[rev-vdW-DF2] BCl adsorbed on Rh(111): shortest bond from adsorbate B to surface Rh = 2.08 Å, B-Cl bond length within the adsorbate = 1.74 Å